Computed values

r2SCAN+rVV10 run on one In atom on a free-standing graphene membrane with a F-terminated nanopore made by removing one six-membered ring, with 6 rim atoms bearing one F each (remark: not checked against measurements; may not be converged; a trap on the path costs more to leave) finished: through-plane migration barrier across the sheet from the landing site = 0.56 eV
HSE06+rVV10 on r2SCAN+rVV10 geometries run on isolated Mo atom on substrate-free 1T-PtSe2 single layer with a cross-layer Se vacancy pair on nearest-neighbour top and bottom sites (remark: not checked against measurements; may not be converged; a trap on the path costs more to leave; leaving the opening costs more) finished: through-plane migration barrier across the sheet from the landing site = 0.93 eV
rev-vdW-DF2 on r2SCAN+rVV10 geometries run on one Cr atom on free-standing pristine graphene, at 6% biaxial tension (remark: not checked against measurements; assumes that the spin changes freely) finished: through-plane migration barrier across the sheet from the landing site = 2.93 eV
r2SCAN+rVV10 run on isolated Bi atom on free-standing monolayer 1H-MoS2 with one ring bounded by three vacant S columns (remark: not checked against measurements; leaving the opening costs more) finished: through-plane migration barrier across the sheet from the landing site = 2.22 eV
r2SCAN+rVV10 run on single In atom on freestanding 1T-PtS2 monolayer with one S vacancy in the top S layer (remark: not checked against measurements) finished: Ea for penetration of the sheet from above, from the landing site = 2.19 eV, ΔE‡ for upward passage through the sheet, relative to the landing site on the lower face = 1.81 eV
r2SCAN+rVV10 run on isolated In atom on defective free-standing ML GaSe (one V_Se, upper face) (remark: not checked against measurements) finished: Ea for penetration of the sheet from above, from the landing site = 1.80 eV, ΔE‡ for upward passage through the sheet, relative to the landing site on the lower face = 1.55 eV
HSE06+rVV10 on r2SCAN+rVV10 geometries run on single Mn adatom on a free-standing pristine InSe monolayer (remark: not checked against measurements; the top is a crossing of two electronic states; may not be converged; a trap on the path costs more to leave) finished: through-plane migration barrier across the sheet from the landing site = 0.40 eV
r2SCAN+rVV10 run on one Mo atom adsorbed on 4% biaxially tensile-strained free-standing pristine monolayer 1H-MoS2 (remark: not checked against measurements; may not be converged; a trap on the path costs more to leave; assumes that the spin changes freely) finished: through-plane migration barrier across the sheet from the landing site = 0.25 eV